- amorphous InGaZnO4 of low density (4.75 g/cm³), O atom (bonded to 1 In, 2 Ga and 1 Zn; 2.97 Å from the defect) at an O vacancy (charge +2; the missing O was bonded to 1 In, 1 Ga and 2 Zn; nearest metals Zn at 2.0 Å, Ga at 2.1 Å, Zn at 2.1 Å, In at 2.9 Å and Zn at 3.1 Å): LAK on r²SCAN geometries (remark: such values missed their lab check; a learned potential made the glass) oxygen-17 quadrupolar coupling C_Q -3.48 MHz